Task: estimate the r²SCAN result for Sr₂Ni₂In₅Sn in C2, #5.
Answer: average Sn nearest-neighbor distance 2.538 angstrom and average In nearest-neighbor distance 2.550 angstrom